Simulation summary

We ran HSE on Al₆Hf₂Ti₃Zr (#12) and found that its calculated VBM–CBM gap is 0.00 eV.
We ran HSE on Ag₂MoRu₄W (#38) and found that its calculated VBM–CBM gap is 0.00 eV.